Compound; Space group; Case; Method; Remark; Result
clean Si(001)-(2×1) surface; -; "band of the rock of SiH3 bonded to Si (the lower in wavenumber of 2 such; one mode per cell) at the reacting site after the step Si2H6(g) → Si2H5* + H* (at the two atoms of one dimer (bare Si and bare C)), simulation cell of 2.4 nm²"; r²SCAN+rVV10; the product may have lower forms; harmonic vibrational frequency 476 cm^-1
quartz (SiO2); P3221; gallium atom occupying a silicon lattice site complexed with a carbon atom occupying an oxygen lattice site, charge -1, C1 symmetry, local vibrational mode: the only one, mainly a stretch of Si-C, in a phonon gap; PBEsol at r²SCAN's lattice; its lab check passed, but had no case like this; harmonic frequency 1007 cm^-1